| compound | symmetry | method | formation energy per atom [eV/atom] |
|---|---|---|---|
| InV2O5 | Cmcm | r2SCAN | -2.4 |